When an As_Sb center (5-fold site) in LaCu2Sb2 [Cmme] (site fraction 1/12) is calculated with PBEsol, the cell length a is 6.454 Å, the cell parameter along the b axis is 6.506 Å, the c-axis length is 9.969 Å, the doped-site bond distance d_avg, averaged over the 5 nearest neighbours is 2.411 Å and the relative variation of the volume per atom is -1.361 %.
When CaCo6Sb4 [P-6m2] is calculated with PBEsol, the cell length a is 7.144 Å and the c-axis length is 3.861 Å.